DFT results

DFT (PBE) predicts that CuPd (P4/mmm) (3 + 3 superlattice) has a Drude plasma energy ħω_p averaged over directions of 5.747 eV, an ab-plane unscreened plasma frequency of 5.999 eV, an intraband plasma energy for polarisation parallel to the c axis of 5.207 eV, a directionally averaged resistivity–mean free path product of 8.768 10⁻¹⁶ Ω m², a ρλ perpendicular to the c-axis of 7.726 10⁻¹⁶ Ω m² and a ρ<sub>0</sub> × λ (∥ c) of 12.00 10⁻¹⁶ Ω m².
DFT (PBE) gives AuPt (P4/nmm) (superlattice with 2/2 periodicity) a Drude plasma energy ħω_p averaged over directions of 5.582 eV, an ab-plane unscreened plasma frequency of 6.051 eV, an intraband plasma energy for polarisation parallel to the c axis of 4.500 eV, a directionally averaged resistivity–mean free path product of 8.405 10⁻¹⁶ Ω m², a ρλ perpendicular to the c-axis of 7.175 10⁻¹⁶ Ω m² and a ρ<sub>0</sub> × λ (∥ c) of 12.79 10⁻¹⁶ Ω m².